Compound  Symmetry  Case  Functional  Remark  Result
an extra Cu atom in organosilicate glass (SiCOH) with two methyl groups to three Si  -  charge +1, mean over cells  HSE06 on r2SCAN geometries  not checked against measurements; the glass is a bond-switching model  migration barrier over 10 Å from the lowest-energy site 0.70 eV
SiCl2I* → SiClI* + Cl* on the Si-terminated NiSi2(111) surface  -  -  harmonic transition-state theory on rev-vdW-DF2  this method missed its lab check on barriers  log10 of the forward rate constant in s⁻¹ at 200 °C 4.2; log10 of the forward rate constant in s⁻¹ at 300 °C 5.7; log10 of the forward rate constant in s⁻¹ at 400 °C 6.7; common logarithm of the rate constant of the back reaction in s⁻¹ per site, at 300 °C and unit coverages 5.0
supported Au_6 cluster on bare ZrN(100)  -  most stable configuration found, no reaction with the surface  r2SCAN+rVV10  this method missed its lab check; a larger cell may hold a lower, longer shape  cluster binding energy per atom vs. separated adatoms on the surface (positive = bound) 0.09 eV; formation energy per metal atom (reference: bulk metal) 0.21 eV; cluster binding energy per atom with respect to atoms in vacuum (> 0 if bound) 3.61 eV; fragmentation energy, N → 4 + 2 atoms, both fragments adsorbed 0.06 eV; fragmentation energy, N → 3 + 3 atoms, both fragments adsorbed 0.19 eV
clean TiN(100) surface  -  inhibitor layer of thiophene (bound by thiophene → C4H3S* + ½ H2), supercell area of 1.78 nm²  RPBE//r2SCAN+rVV10  r2SCAN+rVV10 missed its lab check on layers' densities and losses; its electronic state is in doubt; this layer may not form  reaction energy per additional molecule on increasing the coverage from 0 to 0.6 nm⁻² 0.53 eV; reaction energy per additional molecule on increasing the coverage from 0.6 to 1.1 nm⁻² 0.63 eV; reaction energy per additional molecule on increasing the coverage from 1.1 to 1.7 nm⁻² 0.50 eV; reaction energy per additional molecule on increasing the coverage from 1.7 to 2.2 nm⁻² 0.81 eV; reaction energy per additional molecule on increasing the coverage from 2.2 to 2.8 nm⁻² 0.69 eV; reaction energy per additional molecule on increasing the coverage from 2.8 to 3.4 nm⁻² 1.18 eV
low-density a-InGaZnO4 model with ρ = 4.75 g·cm⁻³  -  Zn atom (bonded to 3 O at 1.85 to 1.89 Å), non-defective cell, melt-quench realization 1  LAK on r2SCAN geometries  such values missed their lab check; a learned potential made the glass  ⁶⁷Zn C_Q 59.9 MHz
product complex for the gas-phase protonolysis reaction HfF4 + HCl → HfClF3 + HF  -  spin singlet  ωB97X-D3(BJ)  -  S − ΣS(free reactants) at 298 K, 1 bar -112.1 J/(mol K); overall charge on the first reactant's atoms by Hirshfeld (stockholder) partitioning -0.01 e
a free-standing (100) film of 8 cation layers cut from anatase (I41/amd) TiO2  -  2×1 cell, with 10 H2O taken up on each face per 72 Å² cell  r2SCAN+rVV10  not checked against measurements  average bond length in cation layer 1 from the surface (averaged over both surfaces) 1.937 Å; average bond length in cation layer 2 from the surface (averaged over both surfaces) 1.947 Å; average bond length in cation layer 3 from the surface (averaged over both surfaces) 1.943 Å; average bond length in cation layer 4 from the surface (averaged over both surfaces) 1.945 Å
amorphous Ta2O5 surface with an OH density of 4.7 nm⁻²  -  reaction O-H* + MoO2Cl2 → O-MoO2Cl* + HCl at a full inhibitor layer of trimethoxy(propyl)silane (bound by Si(nPr)(OMe)3 + H* → SiC5H13O2* + CH4O; 1.6 per nm²), 1.27 nm² slab cell, gas phase at 10 Pa  transition-state theory on HSE06-D3(BJ)//r2SCAN+rVV10  not checked against measurements; one patch of a glass that a learned potential made; the slab has a lower form; with estimated vibrations  Arrhenius activation energy for reaction from the adsorbed state (400 °C) 0.68 eV; log k (base 10, k in s⁻¹) for the surface reaction from the adsorbed state at 400 °C 8.1; log10(k_rev/s⁻¹) at 400 °C 10.4; log10 of the reactive sticking coefficient at 400 °C -1.9
V_O complex with 2 N replacing 2 neighboring O, near the a-HfO2/a-InGa3Zn2O8 interface  -  0.2 Å from interface 1 on the amorphous HfO2 side  HSE06  one site in one model; shallow levels aren't counted; includes a wider rearrangement of the stack; the defect moves or rebonds away from this site; a nearby site is lower; a lower state of another sort isn't counted  energetically favored charge state with the Fermi level at the top of the valence band of amorphous InGa3Zn2O8 4 e; stable charge state with the Fermi level at the conduction band minimum of a-InGa3Zn2O8 0.00 e
4H-SiC  P63mc  B on Si's site next to N on C's site, 4H polytype, charge 0, on the Si site with 4 C at 1.89 to 1.90 Å and the C site with 4 Si at 1.88 to 1.90 Å, atom: B with 3 C at 1.66 Å, part of the defect  r2SCAN ΔSCF  such values missed their lab check, which had only other elements  B 1s BE shift referenced to the boron-on-silicon defect with charge -1 1.13 eV; B 1s BE shift due to initial-state effects, relative to the B-on-Si defect at q = -1 1.00 eV; final-state component of the B 1s CLS (vs. B_Si with q = -1) 0.13 eV
molybdenum phosphide (MoP)  P-6m2, no. 187  unsupported Ø 0.96 nm nanowire with [0001] axial orientation, made, 16 atoms per unit cell, composition Mo8P8  r²SCAN  magnetic here, unlike the bulk, perhaps spuriously; functionals differ widely on its moments  maximum atomic magnetic moment 1.30 μB; lowest signed atom-resolved magnetic moment (positive along the largest moment) -1.07 μB; net magnetic moment per 16-atom cell (sum of atomic moments) 0.70 μB
the rock-salt TiN(001) / CsCl-type RuAl(110) junction  -  listed from the bottom up, matched at 4:3 surface cells, strained by up to 2.9%, each crystal's close-packed rows turned from the last one's by 11°  PBEsol + Landauer transport  the same calculation in r2SCAN missed its lab check on sharp joins of pure metals; an idealized interface  areal resistance 2.00 fΩ m²; mean electron reflection coefficient for incidence from the bottom TiN layer 68.3 %; average reflection probability of electrons arriving from the overlying RuAl 73.8 %; area-normalized Landauer conductance 0.3553 ×10¹⁵ S/m²
O diffusion along the Σ5 (210)[001] symmetric tilt grain boundary in bcc Mo  -  -  RPBE  the same calculation in r2SCAN missed its lab check  sum of migration energy along [001] and any defect formation energy 0.73 eV; sum of migration energy along [1-20] and any defect formation energy 1.59 eV
zinc-blende gallium arsenide  -  vacancy on the Ga sublattice, net magnetization 1 μB (q = -2), 0 μB (q = -3)  HSE06  such energies were too low in their lab check  vertical luminescence energy for conduction-band electron capture, initial defect charge -2 0.38 eV; Franck-Condon photoionization energy for hole release from charge -2 0.97 eV
beta-silicon nitride  -  Ge substitutional on Si, neutral charge state  GGA-PBEsol  -  on-site IFC of Ge (softest axis) 28.9 eV/Å²; on-site IFC of Ge (intermediate axis) 32.6 eV/Å²; on-site spring constant k_max of germanium in the direction of greatest stiffness 36.1 eV/Å²
sinoite (disilicon dinitride oxide)  -  H interstitial defect, charge 0, spin 1/2, about Cs symmetry, nucleus: O with 2 Si at 1.62 to 1.63 Å, 2.81 Å from the atom with the most spin  PBEsol on HSE06 geometries  this charge is never the stable one  a_iso(¹⁷O) -0.25 MHz; uniaxial hyperfine constant b of the oxygen-17 nucleus (A∥ = a + 2b) -1.04 MHz; ¹⁷O C_Q -5.09 MHz; net spin within the atom's Voronoi cell 0.006 electrons
anatase-type TiO2 with Te occupying 3 of the Ti sites in 8 formula units  -  one SQS realization, zero-stress geometry, s.g. P1, axes in the parent anatase setting with a ≤ b  PBEsol on r2SCAN+rVV10 geometries  not checked against measurements; the anatase cell is partly reconstructed  mean Z*_aa(O) -2.58 e; ⟨Z*_bb⟩ of O -2.55 e; mean Z*_cc(O) -2.79 e
free-standing (001) slab of polar orthorhombic (Pca21) HfO2 with 6 cation layers  -  polar direction c, O → 2 F exchanges at a density of 1 per 26 Å² per surface, face signs follow the as-cut polarization  LDA on r2SCAN+rVV10 geometries  not checked against measurements; the film left that phase as it relaxed, and what it became depends on the search  area-normalized excess energy ΔE/2A (average of both faces, relative to the crystal and free HF and H2O at 0 K) 0.127 J/m2; relative energy (references: monoclinic P21/c bulk, free HF and free H2O, 0 K) 83.1 meV per cation; vacuum level (VL) offset of the +P face with respect to the −P face -0.14 eV
Ti replacing Si at the (131) twin boundary of C54-type TiSi2  -  1.37 solute atoms per nm², with a the shortest axis and c the longest  r²SCAN  not checked against measurements  lowest segregation energy relative to the same kind of site in bulk TiSi2 (negative if bound) -0.99 eV
gaseous AlMe(iBu)⁻  -  anion of: isobutyl(methyl)aluminium  ωB97M-V//ωB97X-D3(BJ)  -  GS spin multiplicity 1
Hf0.5Zr0.5O2 in the polar orthorhombic Pca2_1 phase  -  stress-free, one Hf16Zr16O64 SQS, monodomain, 1 = long axis, 3 = polarization direction with fluorite as the nonpolar reference  HSE06  not checked against measurements  piezoelectric coefficient d33 -1.7 pm/V; piezoelectric coefficient d31 -4.0 pm/V; piezoelectric coefficient d32 -1.9 pm/V; piezoelectric coefficient d15 -3.5 pm/V; piezoelectric coefficient d24 6.2 pm/V; piezoelectric strain coefficient d33,f of a laterally clamped film, along c -3.32 pm/V
the gas-phase dissociation FeH(CO)4 → Fe(CO)4 + H  -  -  PBE0-D3(BJ)//ωB97X-D3(BJ)  not checked against measurements; a ground state's spin is unsure  ΔE_diss(0 K) 2.46 eV
gaseous PbBr3  -  -  PBE0-D3(BJ)  -  d(Pb-Br), centre to ligand 2.597 Å; intrinsic atomic orbital charge on the central Pb 0.78 e; Q_Bader of the central Pb 1.19 e
(11-23) twin boundary in corundum Al2O3  -  -  HSE06  not checked against measurements; the cut leaves faces that lie above the crystal's plain ones  work of separation 2.72 J/m2